Simulation summary

AgGaTe2 (R3m) | rMS-RPBEl (remark: doubtful: it includes the strain energy of another functional's geometry) | formation enthalpy: -0.2 eV/atom [measured: AgGaTe2 (I-42d): formation enthalpy -140.2 kJ/mol]